DFT-r2SCAN predicts that an O atom (bonded to 1 In, 1 Ga and 1 Zn; 3.48 Å from the defect) at an O vacancy holding one H (charge -1; as H on metal; the missing O was bonded to 2 In and 1 Ga; nearest metals Zn at 1.7 Å, In at 2.0 Å, In at 2.5 Å, Zn at 3.0 Å and Ga at 3.5 Å) in a-InGaZnO4 (cooling rate 270 K/ps) (remark: not checked against measurements; a learned potential made the glass; it may ionize in a larger cell; metals trap two of the electrons, and in HSE06 such forms are almost never as stable as charge +1; without the cell's charged background, about 0.2 eV higher per unit of positive charge; with the core hole its sign may differ) has an O 1s binding energy shift in the initial-state approximation, relative to the O mean in the pristine film of 0.11 eV and an O 1s BE shift (initial state only, same atom, defective minus pristine) of 0.08 eV.

DFT-r2SCAN gives an O atom (bonded to 3 In and 1 Ga; 2.70 Å from the defect) at an O vacancy holding one H (charge -1; as H on metal; the missing O was bonded to 4 In; nearest metals Ga at 1.6 Å, In at 2.2 Å, In at 2.3 Å, In at 2.6 Å and In at 3.7 Å) in amorphous indium-gallium oxide (3:1 In:Ga) (remark: not checked against measurements; a learned potential made the glass; it may ionize in a larger cell; metals trap two of the electrons, and in HSE06 such forms are almost never as stable as charge +1; without the cell's charged background, about 0.2 eV higher per unit of positive charge; with the core hole its sign may differ) an O 1s binding energy shift in the initial-state approximation, relative to the O mean in the pristine film of 0.12 eV and an O 1s BE shift (initial state only, same atom, defective minus pristine) of 0.00 eV.